DFT results

wurtzite CdSe was studied in optB88-vdW, where its ΔH$_{f}$ equals -0.59 eV/atom. When CdSe (P63mc) is measured, the formation enthalpy is -136 kJ/mol (hexagonal).